Crystal & Space group & System & Functional & Remark & Result \\
\hline
H at an interstitial site in amorphous In-Ga-Zn oxide (In:Ga:Zn = 1:1:4 at. ratio) & - & 156-atom supercell, sample 2, EF at the CBM, referenced to ½H2 & DFT-r2SCAN & a learned potential made the glass; not checked against measurements & formation energy at the most stable site in charge state +1 -1.34 eV; energy of formation at the most favourable site (charge -1, only the hydride included at -1) 0.92 eV \\
amorphous InGaZnO4 generated with a cooling rate of 3 K/ps & - & O atom (bonded to 1 In, 1 Ga and 1 Zn; to 2 In, 1 Ga and 1 Zn without the defect; 2.02 Å from the defect) at an O vacancy (charge +2; the missing O was bonded to 2 In, 1 Ga and 1 Zn; nearest metals In at 2.0 Å, Zn at 2.1 Å, Ga at 2.3 Å, In at 2.8 Å and In at 2.8 Å) & DFT-r2SCAN & such values missed their lab check; a learned potential made the glass; includes a lasting rearrangement of the glass & ¹⁷O quadrupolar coupling constant C_Q -2.53 MHz; η (EFG) 0.82 \\
C2H4 on bare low-quartz SiO2(0001) with siloxane bridges & - & associative (non-dissociative) adsorption at 0.70 nm⁻² & ωB97M-V//r2SCAN+rVV10 & not checked against measurements & binding energy to the surface (negative if bound) -0.20 eV \\
clean Ru(0001) surface & - & reaction Ti(NMe2)4 → Ti(NMe2)3* + NMe2* (Ti(NMe2)4 = tetrakis(dimethylamido)titanium) at a full inhibitor layer of (dimethylamino)trimethylsilane (bound by SiMe3(NMe2) → SiC5H14N* + ½ H2; 1.9 per nm²), 1.57 nm² surface unit cell & optB88-vdW//r2SCAN+rVV10 & not checked against measurements; the inhibitors move aside, over an unknown barrier; the top may be a constrained point on the way into the layer & saddle-point energy relative to the isolated reactants 0.13 eV; ΔETS = ETS(with inhibitor) − ETS(without inhibitor), best site on each surface 2.41 eV \\
an isolated pair of neutral Ni and Zr atoms & - & lowest electronic state found, spin-unrestricted & scalar-relativistic CCSD(T) & less sure, as one determinant describes the pair poorly; unlike r2SCAN's & difference between the numbers of majority- and minority-spin electrons at 2 Å 0.00 \\
Mg5Ga2 & Ibam & r2SCAN structure, axes c < a < b & LAK + Boltzmann transport with a constant mean free path & not checked against measurements & Δρ⊥/ρ0 (orbital, averaged over three axes, Bλ = 100 T·nm) 4.3 %; Δρ⊥/ρ0 (orbital, averaged over three axes, Bλ = 1000 T·nm) 74 %; longitudinal orbital magnetoresistance Δρ/ρ at Bℓ = 100 T nm, averaged over three axes 2.2 %; longitudinal orbital magnetoresistance Δρ/ρ at Bℓ = 1000 T nm, averaged over three axes 28 % \\
clean Pt(111) surface & - & one impact of a neutral 4 eV Xe atom, polar angle of incidence 45°, impact parameters of 1.71 Å and 0.47 Å with respect to two first-layer Pt atoms, surface temperature 0 K, depth counted downward from the top host atom & r2SCAN molecular dynamics & one trajectory, not a mean & E_kin of the slab at 472.2 fs 0.42 eV \\
amorphous InGaZnO_x (In/Ga/Zn molar ratio 5/1/3) & - & In atom (with a share of the trapped electrons; neighbours O at 2.10, 2.21, 2.27, 2.30 and 2.36 Å; nearest metal In at 2.75 Å; 2.64 Å from the defect) at interstitial H (charge -1; as a hydroxyl; nearest metals Zn at 2.6 Å, In at 2.6 Å, Zn at 3.0 Å, In at 3.0 Å and In at 3.2 Å) & LAK on r2SCAN geometries & such values missed their lab check, which had only other elements; a learned potential made the glass; it may ionize in a larger cell; metals trap two of the electrons, and in HSE06 such forms are almost never as stable as charge +1; includes a lasting rearrangement of the glass & ¹¹⁵In NQCC (C_Q) -272 MHz; η (EFG) 0.58 \\